Simulation summary

Q: What does HSE06 with spin–orbit coupling give for electrons in ZrMo2O8 [C2/c]?
A: The Seebeck coefficient S at room temperature and doping concentration 1e+18 cm⁻³ is -571 μV K⁻¹, the Seebeck coefficient S at room temperature and doping concentration 1e+19 cm⁻³ is -375 μV K⁻¹, the Seebeck coefficient S at room temperature and doping concentration 1e+20 cm⁻³ is -191 μV K⁻¹ and the Seebeck coefficient S at room temperature and doping concentration 1e+21 cm⁻³ is -69 μV K⁻¹.